| Compound | Symmetry | System | Method | Bandgap of the HSE06 calculation used as input to G0W0 [eV] |
|---|---|---|---|---|
| rhombohedral Tl2NiMnO6 | #146 | start: HSE06 | DFT (HSE06) | 1.83 |